polar o-Hf0.5Zr0.5O2 co-doped on the cation sublattice with La (6.25%) and Ta (6.25%), (001) film with ε_xx = ε_yy = -2% in the film plane, one Hf14Zr14La2Ta2O64 SQS supercell, homogeneous reversal, former spacer layers carrying the polarization afterwards and former polar layers acting as spacers by LDA (remark: the same calculation in r2SCAN+rVV10 missed its lab check; real films switch at far lower fields) → intrinsic coercive field from the path's steepest slope (forward) 10.4 MV/cm, intrinsic coercive field from the path's steepest slope (backward) 10.9 MV/cm
polar orthorhombic (Pca21) Hf0.5Zr0.5O2 with Mg on 6.25% of the cation sites and compensating vacancies on 3.12% of the O sites, (111) film at 0% biaxial strain, one quasi-random Hf15Zr15Mg2O62 cell, uniform polarization reversal with the polar and spacer layers swapping roles by r2SCAN (remark: the same calculation in r2SCAN+rVV10 missed its lab check; real films switch at far lower fields) → intrinsic coercive field from the path's steepest slope (forward) 9.6 MV/cm, intrinsic coercive field from the path's steepest slope (backward) 4.8 MV/cm
indium-doped wurtzite GaN (8.33% of cation sites), ε = 0% (biaxial), (0001) film, Ga44In4N48 SQS supercell, collective wurtzite-to-wurtzite inversion via the layered-hexagonal geometry by LDA (remark: the same calculation in r2SCAN+rVV10 missed its lab check; real films switch at far lower fields) → intrinsic coercive field from the path's steepest slope (forward) 46.2 MV/cm, intrinsic coercive field from the path's steepest slope (backward) 46.2 MV/cm
Mg-doped polar orthorhombic (Pca2_1) HfO2 with Mg on 3.12% of cation sites, compensating vacancies on 1.56% and uncompensated vacancies on 1.56% of the O sites, 0 GPa, one Hf31MgO62 quasirandom supercell, spatially uniform +P to −P switching, tetragonal pathway by LDA (remark: the same calculation in r2SCAN+rVV10 missed its lab check; real films switch at far lower fields) → intrinsic coercive field from the path's steepest slope (forward) 16.1 MV/cm, intrinsic coercive field from the path's steepest slope (backward) 14.5 MV/cm
polar orthorhombic (Pca21) ZrO2, (011) film at +2% biaxial strain, uniform polarization reversal with oxygen crossing the cation planes, through Pbcm by PBEsol (remark: the same calculation in r2SCAN+rVV10 missed its lab check; real films switch at far lower fields) → intrinsic coercive field from the path's steepest slope (forward) 13.7 MV/cm, intrinsic coercive field from the path's steepest slope (backward) 13.7 MV/cm
polar orthorhombic (Pca21) ZrO2 with Nd on 6.25% of the cation sites and compensating vacancies on 1.56% of the O sites, (001) film at 0% biaxial strain, one quasi-random Zr30Nd2O63 cell, uniform polarization reversal through the tetragonal structure by r2SCAN (remark: the same calculation in r2SCAN+rVV10 missed its lab check; real films switch at far lower fields) → intrinsic coercive field from the path's steepest slope (forward) 9.9 MV/cm, intrinsic coercive field from the path's steepest slope (backward) 5.0 MV/cm
polar o-ZrO2 co-doped on the cation sublattice with Mg (6.25%) and Nb (12.5%), fully relaxed at zero stress, one Zr26Nb4Mg2O64 special quasirandom structure, uniform switching path that exchanges the polar and spacer layers by r2SCAN+rVV10 (remark: this method missed its lab check; another path to the same state is lower; real films switch at far lower fields) → intrinsic coercive field from the path's steepest slope (forward) 15.0 MV/cm, intrinsic coercive field from the path's steepest slope (backward) 8.8 MV/cm
polar o-ZrO2 co-doped on the cation sublattice with La (12.5%) and Mo (6.25%), zero stress, single Zr26La4Mo2O64 SQS, homogeneous polarization switching via Pbcm, O ions crossing the cation planes by LDA (remark: the same calculation in r2SCAN+rVV10 missed its lab check; real films switch at far lower fields) → intrinsic coercive field from the path's steepest slope (forward) 15.4 MV/cm, intrinsic coercive field from the path's steepest slope (backward) 18.6 MV/cm
polar orthorhombic (Pca21) Hf0.5Zr0.5O2 with La on 3.12% of the cation sites and F on 1.56% of the anion sites, stress-free, one quasi-random Zr16Hf15LaO63F cell, uniform polarization reversal with oxygen crossing the cation planes, through Pbcm by r2SCAN (remark: the same calculation in r2SCAN+rVV10 missed its lab check; real films switch at far lower fields) → intrinsic coercive field from the path's steepest slope (forward) 16.0 MV/cm, intrinsic coercive field from the path's steepest slope (backward) 16.0 MV/cm
wurtzite-structure GaN containing 6.25 at.% magnesium and 2.08 at.% molybdenum relative to total cations, zero stress, single Ga44Mg3MoN48 SQS, homogeneous polarization switching via the nonpolar h-BN-like phase by LDA (remark: the same calculation in r2SCAN+rVV10 missed its lab check; real films switch at far lower fields) → intrinsic coercive field from the path's steepest slope (forward) 35.5 MV/cm, intrinsic coercive field from the path's steepest slope (backward) 36.9 MV/cm
Sr-doped polar orthorhombic (Pca2_1) ZrO2 with Sr on 3.12% of cation sites, compensating vacancies on 1.56% and uncompensated vacancies on 3.12% of the O sites, fully relaxed at zero stress, one Zr31SrO61 special quasirandom structure, uniform switching path that exchanges the polar and spacer layers by r2SCAN (remark: the same calculation in r2SCAN+rVV10 missed its lab check; real films switch at far lower fields) → intrinsic coercive field from the path's steepest slope (forward) 7.7 MV/cm, intrinsic coercive field from the path's steepest slope (backward) 3.9 MV/cm
wurtzite AlN with Be on 12.5% of the cation sites and Hf on 12.5% of the cation sites, stress-free, one quasi-random Al36Be6Hf6N48 cell, uniform polarization reversal through the layered hexagonal structure by r2SCAN+rVV10 (remark: this method missed its lab check; real films switch at far lower fields) → intrinsic coercive field from the path's steepest slope (forward) 19.8 MV/cm, intrinsic coercive field from the path's steepest slope (backward) 20.5 MV/cm
polar orthorhombic (Pca21) ZrO2 with Al on 12.5% of the cation sites and compensating vacancies on 3.12% of the O sites, with the dopants clustered on neighbouring sites, stress-free, Zr28Al4O62 cell, uniform polarization reversal with the polar and spacer layers swapping roles by r2SCAN (remark: the same calculation in r2SCAN+rVV10 missed its lab check; real films switch at far lower fields) → intrinsic coercive field from the path's steepest slope (forward) 5.1 MV/cm, intrinsic coercive field from the path's steepest slope (backward) 6.7 MV/cm
wurtzite GaN with Mg on 12.5% of the cation sites and W on 4.17% of the cation sites, stress-free, one quasi-random Ga40Mg6W2N48 cell, uniform polarization reversal through the layered hexagonal structure by LDA (remark: the same calculation in r2SCAN+rVV10 missed its lab check; real films switch at far lower fields) → intrinsic coercive field from the path's steepest slope (forward) 29.8 MV/cm, intrinsic coercive field from the path's steepest slope (backward) 30.1 MV/cm
HfO2:Gd (Pca2₁, 6.25% cation-site substitution, 1.56% of O sites vacant for charge balance), uniform cation-plane-crossing switching path through Pbcm (oxygen crosses), (001) film, ε_biax = -2%, one quasirandom Hf30Gd2O63 cell by LDA (remark: the same calculation in r2SCAN+rVV10 missed its lab check; real films switch at far lower fields) → intrinsic coercive field from the path's steepest slope (forward) 22.0 MV/cm, intrinsic coercive field from the path's steepest slope (backward) 21.9 MV/cm
Pca2₁ HfO2 with 12.5% Ce on the cation sites, (001) thin film, in-plane biaxial strain 0%, one Hf28Ce4O64 quasirandom supercell, homogeneous ferroelectric switching with the path passing through the tetragonal polymorph by LDA (remark: the same calculation in r2SCAN+rVV10 missed its lab check; real films switch at far lower fields) → intrinsic coercive field from the path's steepest slope (forward) 12.9 MV/cm, intrinsic coercive field from the path's steepest slope (backward) 12.3 MV/cm
Ge-doped wurtzite ZnO with Ge on 4.17% of cation sites and charge-compensating vacancies on 4.17% of cation sites, zero stress, single Zn44Ge2O48 SQS, homogeneous polarization switching via the nonpolar h-BN-like phase by r2SCAN+rVV10 (remark: this method missed its lab check; real films switch at far lower fields) → intrinsic coercive field from the path's steepest slope (forward) 14.4 MV/cm, intrinsic coercive field from the path's steepest slope (backward) 14.4 MV/cm
wurtzite AlN:O with 6.25% anion-site substitution and 2.08% of cation sites vacant for charge compensation, (0001) film at 0% biaxial strain, Al47N45O3 cell, uniform polarization reversal through the layered hexagonal structure by r2SCAN+rVV10 (remark: this method missed its lab check; real films switch at far lower fields) → intrinsic coercive field from the path's steepest slope (forward) 38.8 MV/cm, intrinsic coercive field from the path's steepest slope (backward) 38.8 MV/cm
Sn-doped wurtzite ZnO with Sn on 2.08% of cation sites and charge-compensating vacancies on 2.08% of cation sites, zero stress, single Zn46SnO48 SQS, homogeneous polarization switching via the nonpolar h-BN-like phase by r2SCAN+rVV10 (remark: this method missed its lab check; real films switch at far lower fields) → intrinsic coercive field from the path's steepest slope (forward) 12.7 MV/cm, intrinsic coercive field from the path's steepest slope (backward) 12.5 MV/cm
polar orthorhombic (Pca21) Hf0.5Zr0.5O2 with Mg on 6.25% of the cation sites and Nb on 12.5% of the cation sites, stress-free, one quasi-random Hf13Zr13Nb4Mg2O64 cell, uniform polarization reversal through the tetragonal structure by r2SCAN (remark: the same calculation in r2SCAN+rVV10 missed its lab check; the tetragonal structure is distorted; real films switch at far lower fields) → intrinsic coercive field from the path's steepest slope (forward) 8.7 MV/cm, intrinsic coercive field from the path's steepest slope (backward) 10.7 MV/cm
wurtzite-structure GaN containing 8.33 at.% zinc and 8.33 at.% silicon relative to total cations, ε = +2% (biaxial), (0001) film, Ga40Zn4Si4N48 SQS supercell, collective wurtzite-to-wurtzite inversion via the layered-hexagonal geometry by r2SCAN (remark: the same calculation in r2SCAN+rVV10 missed its lab check; real films switch at far lower fields) → intrinsic coercive field from the path's steepest slope (forward) 37.9 MV/cm, intrinsic coercive field from the path's steepest slope (backward) 37.5 MV/cm
Hf0.5Zr0.5O2:Er (Pca2₁, 6.25% cation-site substitution, 1.56% of O sites vacant for charge balance), (001) thin film, in-plane biaxial strain 0%, one Hf15Zr15Er2O63 quasirandom supercell, homogeneous ferroelectric switching with the path passing through the tetragonal polymorph by r2SCAN (remark: the same calculation in r2SCAN+rVV10 missed its lab check; real films switch at far lower fields) → intrinsic coercive field from the path's steepest slope (forward) 10.5 MV/cm, intrinsic coercive field from the path's steepest slope (backward) 9.1 MV/cm
polar orthorhombic Hf0.5Zr0.5O2 (space group Pca2₁), (101) thin film, in-plane biaxial strain -1%, one Hf16Zr16O64 quasirandom supercell, homogeneous ferroelectric switching with the path passing through the tetragonal polymorph by LDA (remark: the same calculation in r2SCAN+rVV10 missed its lab check; real films switch at far lower fields) → intrinsic coercive field from the path's steepest slope (forward) 15.1 MV/cm, intrinsic coercive field from the path's steepest slope (backward) 15.1 MV/cm
polar orthorhombic (Pca21) HfO2 with Mg on 3.12% of the cation sites and compensating vacancies on 1.56% of the O sites, (001) film at +2% biaxial strain, one quasi-random Hf31MgO63 cell, uniform polarization reversal with the polar and spacer layers swapping roles by LDA (remark: the same calculation in r2SCAN+rVV10 missed its lab check; real films switch at far lower fields) → intrinsic coercive field from the path's steepest slope (forward) 39.1 MV/cm, intrinsic coercive field from the path's steepest slope (backward) 29.8 MV/cm